Q: What does r2SCAN+rVV10 give for a film of hexagonal Sr (0001) on tetragonal Sr₄As₂O (101)?
A: The shortest distance across is 3.15 Å and the interface dipole is 1.59 eV.

Task: estimate the r2SCAN+rVV10 with HSE06 band edges result for the SnS/GeS vdW heterojunction (remark: this method failed a lab check: barrier for holes).
Answer: hole barrier from the lower sheet into the upper -0.346 eV

Q: What does r2SCAN+rVV10 give for P-3m1 Ge2Sb2Te5(0001) on Fm-3m LaP(100)?
A: The work of separation is 0.50 J/m², the shortest distance across is 3.34 Å and the interface dipole is 0.46 eV.

Q: What does r2SCAN+rVV10 with HSE06 band edges give for R3m BaTiO3(11-20) on F-43m InP(110)?
A: The valence offset (film less substrate) is -3.19 eV and the conduction offset (film less substrate) is -0.90 eV.

Q: What does HSE06 with spin–orbit coupling give for the CdS₀.₄₃₇₅Se₀.₅₆₂₅/Zn₀.₆₂₅Cd₀.₃₇₅S₀.₁₂₅Se₀.₈₇₅ heterojunction on InP(001)?
A: The electron barrier from the first layer into the second is 0.391 eV, the hole barrier from the first layer into the second is -0.162 eV, the theoretical first layer's gap is 1.601 eV and the theoretical second layer's gap is 1.830 eV.

Task: estimate the r2SCAN+rVV10 result for a film of D8m V₅Si₃ (110) on face-centered cubic Ag (110).
Answer: work of separation 2.48 J/m², shortest distance across 2.47 Å and contact potential -0.14 eV

Task: estimate the r2SCAN with HSE06 band edges result for RhSi on AlGaN2(10-10) (remark: this method failed its lab check).
Answer: electron barrier 1.86 eV and hole barrier 2.32 eV

Task: estimate the r²SCAN result for crystalline CdPt on amorphous HfSiO4 with 2 O/nm² between them (remark: a learned potential made the glass; this method failed its lab check).
Answer: effective work function 5.181 eV